Calculated properties

When interstitial Al in 3C-SiC (F-43m) (charge +3, no free-carrier scattering, 1e20 defects/cm³) is calculated with r2SCAN + T-matrix and Boltzmann transport (remark: this method missed its lab check on dopants that give free carriers; the defect's scattering is probably a little low), the average defect scattering rate of 2 THz phonons from the force-constant difference alone is 0.070 ns⁻¹, the average defect scattering rate of 3 THz phonons from the force-constant difference alone is 0.41 ns⁻¹, the average defect scattering rate of 4 THz phonons from the force-constant difference alone is 1.5 ns⁻¹, the average defect scattering rate of 6 THz phonons from the force-constant difference alone is 9.9 ns⁻¹, the average defect scattering rate of 8 THz phonons from the force-constant difference alone is 69 ns⁻¹ and the average defect scattering rate of 12 THz phonons from the force-constant difference alone is 190 ns⁻¹.